| Formula | Method | Shortest interatomic distance to Co at the equilibrium adsorption site (lowest in energy) [Å] | Adatom height at the lowest-energy site, relative to the outermost atom of the clean surface [Å] | Atoms-in-molecules (AIM) charge at the lowest-energy site [e] | Hirshfeld spin moment (absolute value) of the adsorbed atom at its global-minimum adsorption site [μ_B] |
|---|---|---|---|---|---|
| Ti/Co(0001) (single adatom, 1.5% biaxial compression) | RPBE | 2.27 | 1.72 | 0.96 | 1.12 |